First-principles data

NdZrSb in I4/mmm, #139
functional: DFT-r2SCAN
shear modulus: 40 GPa
Young's modulus: 102 GPa

Ti2CrRh in P4/mmm, #123, spin-unpolarized
functional: DFT-r2SCAN
shear modulus: 78.5 GPa
Young's modulus: 208 GPa

Sc10Ge3Sb3 in P-62m, #189
functional: DFT-r2SCAN
shear modulus: 58 GPa
Young's modulus: 142 GPa

K2MgNiF6 in P4/mmm, #123
functional: r2SCAN+U
shear modulus: 49 GPa
Young's modulus: 122 GPa

Na2B2Se7 in C2/c
functional: DFT-r2SCAN
shear modulus: 10 GPa
Young's modulus: 26 GPa

Nb8Rh in I4/mmm, #139
functional: DFT-r2SCAN
shear modulus: 55 GPa
Young's modulus: 151 GPa

CuNiCr2O8 in P-1, #2
functional: r2SCAN+U+rVV10
shear modulus: 47 GPa
Young's modulus: 117 GPa

half-Heusler NbCoSb
functional: r2SCAN+rVV10
shear modulus: 60 GPa
Young's modulus: 161 GPa

ScFeSi in Pnma, #62
functional: DFT-PBEsol
shear modulus: 66 GPa
Young's modulus: 173 GPa

LaMgSi in Pnma
functional: DFT-r2SCAN
shear modulus: 36 GPa
Young's modulus: 89 GPa

Cs2WF7 in Pnma, #62
functional: r2SCAN+U
shear modulus: 6 GPa
Young's modulus: 16 GPa

Rb2MoF8 in Pnma, #62
functional: r2SCAN+rVV10
shear modulus: 11 GPa
Young's modulus: 29 GPa

CdInGeAs3 in Cm, #8
functional: r2SCAN+rVV10
shear modulus: 28 GPa
Young's modulus: 73 GPa

Ti2NbSi2 in P4/mbm, #127
functional: DFT-PBEsol
shear modulus: 112 GPa
Young's modulus: 276 GPa

Ti2Ga3 in P4/m, #83
functional: DFT-r2SCAN
shear modulus: 79 GPa
Young's modulus: 195 GPa

ScZr3Sb2 in I4mm, #107
functional: DFT-r2SCAN
shear modulus: 41 GPa
Young's modulus: 109 GPa

DyVO4 in I41/amd
functional: r2SCAN+rVV10
shear modulus: 55 GPa
Young's modulus: 147 GPa

SnGeO4 in Cmmm
functional: r2SCAN+rVV10
shear modulus: 118 GPa
Young's modulus: 303 GPa

BaMg4Ga2 in Cmmm, #65
functional: DFT-r2SCAN
shear modulus: 28 GPa
Young's modulus: 68 GPa

SrMg3In2 in P6/mmm
functional: r2SCAN+rVV10
shear modulus: 23 GPa
Young's modulus: 57 GPa

ScNi in Pm-3m
functional: DFT-PBEsol
shear modulus: 50 GPa
Young's modulus: 132 GPa

SrNi4O8 in R-3m, #166
functional: DFT-r2SCAN
shear modulus: 51 GPa
Young's modulus: 132 GPa

CuGeAsSe in Pca21, #29
functional: r2SCAN+rVV10
shear modulus: 35 GPa
Young's modulus: 90 GPa

Bi2SbTe3 in P-3m1, #164
functional: DFT-r2SCAN
shear modulus: 15 GPa
Young's modulus: 36 GPa